First-principles data

According to PBE, NiCu [P-6m2] has an average electron speed at the Fermi level of 3.497 10⁵ m/s.
At the LDA (VWN) level, Al2Cu intermetallic [P4/mmm] (remark: doubtful) shows an average electron speed at the Fermi level of 9.966 10⁵ m/s.
According to r2SCAN, ordered Hf0.5Zr0.5 [P-6m2] (4.5 GPa) (remark: doubtful) has an average electron speed at the Fermi level of 3.697 10⁵ m/s.
According to LDA, BaGd intermetallic [Pm-3m] ((001)-plane biaxial strain: +1%) has an average electron speed at the Fermi level of 1.371 10⁵ m/s, a largest atomic spin magnetic moment of 6.838 μ_B, an E_strained − E_unstrained of 0.188 meV/atom and a mean in-plane stress σ∥ (positive = tensile) of 0.069 GPa.
At the r2SCAN level, the titanium molybdenum nitride TiMoN2 [P-3m1] (constrained to the ZrMoN2 lattice) shows an average electron speed at the Fermi level of 3.205 10⁵ m/s.
According to PBE, the tantalum vanadium carbide TaVC2 [P-6m2] (+2% axial strain along [0001] at fixed cross-section) (remark: doubtful) has an average electron speed at the Fermi level of 3.264 10⁵ m/s.
At the LDA level, VSSe [P3m1] shows an average electron speed at the Fermi level of 2.942 10⁵ m/s.
At the PBEsol level, cubic CoO [Fm-3m] (remark: not the ground state) shows an average electron speed at the Fermi level of 1.273 10⁵ m/s, a spin polarization ratio near the Fermi energy of -79.35 %, a stiffness matrix element C44 of -35.75 GPa and a largest atomic spin magnetic moment of 2.490 μ_B. In the lab, it shows a C44 of 82.4 GPa (298 K) and an ordered moment of 3.8 μB (rock salt, for Co).
At the PBE level, CsCl-type CuZr ((111)-plane biaxial strain: +1.5%) shows an average electron speed at the Fermi level of 3.004 10⁵ m/s, a spin polarization ratio near the Fermi energy of -9.93 %, a largest atomic spin magnetic moment of 0.198 μ_B, an E_strained − E_unstrained of 4.045 meV/atom and a mean in-plane stress σ∥ (positive = tensile) of 2.668 GPa.
According to PBE, CsCl-type CoAl (10 GPa) (remark: doubtful) has an average electron speed at the Fermi level of 3.108 10⁵ m/s.
According to PBE, PdAu2Sn intermetallic [P3m1] (8 GPa) (remark: doubtful) has an average electron speed at the Fermi level of 7.353 10⁵ m/s.
According to PBEsol, alpha′-Ag3In (5 GPa) has an average electron speed at the Fermi level of 12.59 10⁵ m/s, a directionally averaged bare plasma frequency of 8.594 eV and a ρ × λ (directional average) of 8.874 10⁻¹⁶ Ω m².
According to revPBE, PtAu intermetallic [P-6m2] has an average electron speed at the Fermi level of 7.019 10⁵ m/s.
At the PBE level, the copper thallium oxide CuTlO2 [R-3m] shows an average electron speed at the Fermi level of 2.227 10⁵ m/s.
According to PBEsol, the nickel sulfide NiS [P4/nmm] (2 GPa) has an average electron speed at the Fermi level of 3.375 10⁵ m/s.
At the revPBE level, AgAu2 [Immm] (-4.5% biaxial strain in the (001) plane) (remark: doubtful) shows an average electron speed at the Fermi level of 11.85 10⁵ m/s.
According to PBE, ordered TaSi0.5Ge0.5 [Pmmm] (remark: doubtful) has an average electron speed at the Fermi level of 7.160 10⁵ m/s.
According to WC, CsCl-type ZrRu (8 GPa) (remark: doubtful) has an average electron speed at the Fermi level of 6.596 10⁵ m/s.
According to rSCAN, RuAl intermetallic [P-6m2] (constrained to the RuIr lattice) (remark: doubtful) has an average electron speed at the Fermi level of 4.995 10⁵ m/s.
According to LDA, 1T-GeSe2 [P-3m1] (constrained to the SnSe2 lattice) has an average electron speed at the Fermi level of 3.199 10⁵ m/s.
At the PW91 level, dyscrasite (Ag3Sb) [Pmm2] ((100)-plane biaxial strain: +2%) (remark: doubtful) shows an average electron speed at the Fermi level of 8.180 10⁵ m/s.
According to PBEsol, awaruite (Ni3Fe) (+2.4% (110) biaxial strain, out-of-plane dimension fixed) (remark: doubtful) has an average electron speed at the Fermi level of 3.114 10⁵ m/s.
According to LDA, LaPb3 intermetallic [Pm-3m] (remark: doubtful) has an average electron speed at the Fermi level of 5.208 10⁵ m/s.
According to PBEsol, ordered Hf0.5Ti0.5N [P-6m2] (remark: doubtful) has an average electron speed at the Fermi level of 4.265 10⁵ m/s.
According to LAK, the titanium vanadium silicide TiVSi2 [Cmmm] (remark: doubtful) has an average electron speed at the Fermi level of 3.895 10⁵ m/s.
According to PBEsol, NiTi2 intermetallic [Fm-3m] (remark: doubtful) has an average electron speed at the Fermi level of 2.029 10⁵ m/s.
At the r2SCAN level, InBSbAs [R3m] (remark: doubtful) shows an average electron speed at the Fermi level of 11.55 10⁵ m/s.
According to SCAN, HfAl3 intermetallic [Pm-3m] (constrained to the HfRh3 lattice) (remark: doubtful) has an average electron speed at the Fermi level of 8.375 10⁵ m/s.
According to WC, L12 LuAl3 [Pm-3m] (-1% biaxial strain in the (001) plane) (remark: doubtful) has an average electron speed at the Fermi level of 7.345 10⁵ m/s.
At the LAK level, Tl2SbBi [P4/mmm] (constrained to the In2SbBi lattice) (remark: doubtful) shows an average electron speed at the Fermi level of 6.179 10⁵ m/s.
At the r²SCAN+rVV10 level, the zirconium molybdenum nitride ZrMoN2 [P-6m2] ((10-10)-plane biaxial strain: -2%) (remark: doubtful) shows an average electron speed at the Fermi level of 2.665 10⁵ m/s.
According to AM05, the gold indium selenide AuInSe2 [P3m1] (remark: doubtful) has an average electron speed at the Fermi level of 3.550 10⁵ m/s.